First-principles data

At the DFT-r2SCAN level, intermetallic Ta$_{6}$NbMo$_{2}$ in C2/m, monoclinic (remark: metallic, and in good metals electrons carry most of the heat) shows a Pugh's ductility index (B/G) of 3.21, a longitudinal speed of sound of 4.55 km/s, a v$_{t}$ of 2.13 km/s, an average speed of sound of 2.40 km/s, a θ$_{Debye}$ of 276 K and a κ$_{L}$,min of 0.73 W/(m K).
According to DFT-r2SCAN, Ni$_{2}$Ba$_{2}$Sb$_{2}$N in C2/m, monoclinic (remark: metallic, and in good metals electrons carry most of the heat) has a Pugh's ductility index (B/G) of 2.07, a longitudinal speed of sound of 3.67 km/s, a v$_{t}$ of 1.99 km/s, an average speed of sound of 2.22 km/s, a θ$_{Debye}$ of 229 K and a κ$_{L}$,min of 0.51 W/(m K).
According to r²SCAN+U, Sr7Mn4O15 in P21/c has a Pugh's ductility index (B/G) of 1.76, a longitudinal speed of sound of 6.28 km/s, a v$_{t}$ of 3.57 km/s, an average speed of sound of 3.97 km/s, a θ$_{Debye}$ of 501 K and a κ$_{L}$,min of 1.3 W/(m K).
At the DFT-r2SCAN level, intermetallic Cr$_{2}$Rh$_{3}$Ir$_{4}$ in C2/m, monoclinic (remark: metallic, and in good metals electrons carry most of the heat) shows a Pugh's ductility index (B/G) of 1.60, a longitudinal speed of sound of 5.69 km/s, a v$_{t}$ of 3.32 km/s, an average speed of sound of 3.68 km/s, a θ$_{Debye}$ of 458 K and a κ$_{L}$,min of 1.2 W/(m K).
According to DFT-r2SCAN, La2ScHfPt2 in Ibam (remark: metallic, and in good metals electrons carry most of the heat) has a Pugh's ductility index (B/G) of 4.06, a longitudinal speed of sound of 3.41 km/s, a v$_{t}$ of 1.47 km/s, an average speed of sound of 1.66 km/s, a θ$_{Debye}$ of 169 K and a κ$_{L}$,min of 0.41 W/(m K).
At the DFT-r2SCAN level, Ca3PdPt6B2 in R-3m (remark: metallic, and in good metals electrons carry most of the heat) shows a Pugh's ductility index (B/G) of 2.22, a longitudinal speed of sound of 4.45 km/s, a v$_{t}$ of 2.36 km/s, an average speed of sound of 2.64 km/s, a θ$_{Debye}$ of 308 K and a κ$_{L}$,min of 0.79 W/(m K).
According to DFT-r2SCAN, Sr$_{2}$InSi$_{2}$ (strontium indium silicide) in Cmmm, orthorhombic (remark: metallic, and in good metals electrons carry most of the heat) has a Pugh's ductility index (B/G) of 1.42, a longitudinal speed of sound of 4.42 km/s, a v$_{t}$ of 2.67 km/s, an average speed of sound of 2.95 km/s, a θ$_{Debye}$ of 291 K and a κ$_{L}$,min of 0.60 W/(m K).
According to DFT-r2SCAN, EuOs4B4 in P42/n (remark: metallic, and in good metals electrons carry most of the heat) has a Pugh's ductility index (B/G) of 2.33, a longitudinal speed of sound of 5.43 km/s, a v$_{t}$ of 2.84 km/s, an average speed of sound of 3.17 km/s, a θ$_{Debye}$ of 405 K and a κ$_{L}$,min of 1.1 W/(m K).
At the DFT-r2SCAN level, η-Co$_{2}$Mo$_{4}$C (remark: metallic, and in good metals electrons carry most of the heat) shows a Pugh's ductility index (B/G) of 2.11, a longitudinal speed of sound of 6.96 km/s, a v$_{t}$ of 3.75 km/s, an average speed of sound of 4.19 km/s, a θ$_{Debye}$ of 535 K and a κ$_{L}$,min of 1.5 W/(m K).
According to DFT-r2SCAN, Rb$_{6}$TeO$_{6}$ in R$\bar{3}$, rhombohedral has a Pugh's ductility index (B/G) of 1.68, a longitudinal speed of sound of 3.10 km/s, a v$_{t}$ of 1.79 km/s, an average speed of sound of 1.98 km/s, a θ$_{Debye}$ of 215 K and a κ$_{L}$,min of 0.49 W/(m K).
At the DFT-r2SCAN level, Hf$_{3}$NiAl$_{3}$Ge$_{2}$ (hafnium nickel aluminum germanide) in P$\bar{6}$2m, hexagonal (remark: metallic, and in good metals electrons carry most of the heat) shows a Pugh's ductility index (B/G) of 1.95, a longitudinal speed of sound of 5.03 km/s, a v$_{t}$ of 2.78 km/s, an average speed of sound of 3.09 km/s, a θ$_{Debye}$ of 362 K and a κ$_{L}$,min of 0.91 W/(m K).
According to r²SCAN+rVV10, Cs$_{2}$LiScCl$_{6}$ (cesium lithium scandium chloride) in R$\bar{3}$m, rhombohedral has a Pugh's ductility index (B/G) of 1.70, a longitudinal speed of sound of 3.63 km/s, a v$_{t}$ of 2.09 km/s, an average speed of sound of 2.32 km/s, a θ$_{Debye}$ of 230 K and a κ$_{L}$,min of 0.48 W/(m K).